Nb3W/a-ZrO2 interface / r²SCAN with HSE06 band edges (remark: a learned potential made the glass; doubtful) / hole barrier height 3.971 eV
hexagonal molybdenum mononitride (10-10)/tetragonal AgIn5Se8 (001) / r²SCAN+rVV10 with HSE06 band edges (remark: this method failed a lab check: a barrier's change between two metals on one substrate) / electron barrier height 0.35 eV / hole barrier height 0.83 eV
monoclinic dicopper tin trisulfide (010)/cubic aluminum arsenide (100) / r²SCAN+rVV10 / work of separation 1.56 J/m^2 / shortest film–substrate distance 2.25 Å / interface dipole potential -0.39 eV
a-Ba0.7Al0.3O1.15/gallium nitride / r²SCAN with hybrid band edges (remark: a learned potential made the glass) / valence-edge offset (barrier for holes) 0.265 eV
Td-TaIrTe4 (001)/cubic hafnium nitride (100) / r²SCAN+rVV10 / work of separation 1.25 J/m^2 / shortest film–substrate distance 2.88 Å / contact potential across the interface 2.29 eV
a-Sc0.8Ba0.2O1.4/gallium nitride / r²SCAN with hybrid band edges (remark: a learned potential made the glass; this method failed a lab check: barrier for electrons) / conduction-edge offset (insulator relative to the semiconductor) 1.81 eV
cubic scandium antimonide (100)/rhombohedral boron subphosphide (10-11) / r²SCAN+rVV10 with HSE06 band edges (remark: this method failed a lab check: a barrier's change between two metals on one substrate) / electron barrier height 1.60 eV / hole barrier height 1.60 eV
F-43m SiGe(110) on P-3m1 SrMg2As2(0001) / r²SCAN+rVV10 with HSE06 band edges / valence band offset (film relative to the substrate) 0.55 eV / conduction band offset (film relative to the substrate) -0.30 eV